Simulation summary

TcAl6 (Cmcm), (001) surface, ending in half a plane of Al over Al; r²SCAN; outer atoms move out from slab middle (Al) -0.25 Å